First-principles data

[r²SCAN] K₄(O₂)F₆ (P1̄): electrons per atom (filled shells, K 3p) = 6.0, band centre from the valence band top (filled shells, K 3p) = -9.91 eV, electrons per atom (filled shells, O 2p) = 3.3, band centre from the valence band top (filled shells, O 2p) = -8.13 eV, electrons per atom (filled shells, F 2p) = 5.7, band centre from the valence band top (filled shells, F 2p) = -1.05 eV
[r²SCAN] HfTi₃Mn₈ (P3m1): electrons per atom (filled shells, Hf 5d) = 3.3, band centre from the Fermi level (filled shells, Hf 5d) = -1.98 eV, electrons per atom (filled shells, Ti 3d) = 2.9, band centre from the Fermi level (filled shells, Ti 3d) = -1.41 eV, electrons per atom (filled shells, Mn 3d) = 5.7, band centre from the Fermi level (filled shells, Mn 3d) = -2.72 eV
[r²SCAN] K₂SrVB₅O₁₂ (P2₁): electrons per atom (filled shells, O 2p) = 4.9, band centre from the valence band top (filled shells, O 2p) = -2.54 eV
[r2SCAN+U] CuMnTaO₆ (P4₂nm): electrons per atom (filled shells, O 2p) = 4.9, band centre from the valence band top (filled shells, O 2p) = -2.99 eV
[r²SCAN] Ca₄YMg₅ (P4/mmm): electrons per atom (filled shells, Y 4d) = 2.6, band centre from the Fermi level (filled shells, Y 4d) = -1.03 eV
[r²SCAN] Ba₃Sr (P2/m): electrons per atom (filled shells, Ba 5p) = 6.0, band centre from the Fermi level (filled shells, Ba 5p) = -14.68 eV
[r²SCAN] dihafnium nitride (Hf₂N) (P4₂/mnm): electrons per atom (filled shells, Hf 5d) = 2.8, band centre from the Fermi level (filled shells, Hf 5d) = -2.41 eV, electrons per atom (filled shells, N 2p) = 4.1, band centre from the Fermi level (filled shells, N 2p) = -5.35 eV
[r²SCAN] LaRh₂Al₃ (P6/mmm): electrons per atom (filled shells, La 5d) = 2.2, band centre from the Fermi level (filled shells, La 5d) = -2.24 eV, electrons per atom (filled shells, La 4f) = 0.2, band centre from the Fermi level (filled shells, La 4f) = -2.05 eV, electrons per atom (filled shells, Rh 4d) = 8.4, band centre from the Fermi level (filled shells, Rh 4d) = -2.64 eV
[r2SCAN+rVV10] CeIn₂PuSe₄ (P2/m): electrons per atom (filled shells, Ce 5d) = 1.8, electrons per atom (filled shells, Ce 4f) = 1.2, band centre from the valence band top (filled shells, Ce 4f) = -0.17 eV, electrons per atom (filled shells, In 5s) = 1.9, band centre from the valence band top (filled shells, In 5s) = -3.45 eV, electrons per atom (filled shells, In 5p) = 0.9
[r2SCAN+rVV10] C₇H₂Cl₃N (P2₁/c): electrons per atom (filled shells, Cl 3p) = 5.0, band centre from the valence band top (filled shells, Cl 3p) = -2.97 eV
[r2SCAN+rVV10] Er₂GeI₂ (P3̄m1): electrons per atom (filled shells, Er 5d) = 1.9, electrons per atom (filled shells, Ge 4s) = 1.3, band centre from the valence band top (filled shells, Ge 4s) = -7.77 eV, electrons per atom (filled shells, Ge 4p) = 3.4, band centre from the valence band top (filled shells, Ge 4p) = -1.27 eV, electrons per atom (filled shells, I 5p) = 5.2
[r2SCAN+U] TlV(SO₄)₂ (P3̄): electrons per atom (filled shells, Tl 6s) = 2.0, band centre from the valence band top (filled shells, Tl 6s) = -3.02 eV, electrons per atom (filled shells, Tl 6p) = 0.4, band centre from the valence band top (filled shells, Tl 6p) = -4.71 eV, electrons per atom (filled shells, V 3d) = 3.1, band centre from the valence band top (filled shells, V 3d) = -2.21 eV
[r²SCAN] Pb₃ZrF₁₀ (Cmcm): electrons per atom (filled shells, F 2p) = 5.6, band centre from the valence band top (filled shells, F 2p) = -2.47 eV
[r2SCAN+rVV10] C14H16FN5O3 (P-1): electrons per atom (filled shells, C 2p) = 2.6, band centre from the valence band top (filled shells, C 2p) = -5.71 eV, electrons per atom (filled shells, H 1s) = 0.6, band centre from the valence band top (filled shells, H 1s) = -6.71 eV, electrons per atom (filled shells, O 2p) = 4.5, band centre from the valence band top (filled shells, O 2p) = -3.81 eV
[r²SCAN] LaPd₂Si (Cmcm): electrons per atom (filled shells, Si 3p) = 2.8, band centre from the Fermi level (filled shells, Si 3p) = -3.39 eV
[r²SCAN] BaSeF₆ (R3̄m): electrons per atom (filled shells, Ba 5p) = 6.0, band centre from the valence band top (filled shells, Ba 5p) = -11.46 eV, electrons per atom (filled shells, Se 4p) = 1.6, band centre from the valence band top (filled shells, Se 4p) = -6.69 eV, electrons per atom (filled shells, F 2p) = 5.5, band centre from the valence band top (filled shells, F 2p) = -3.72 eV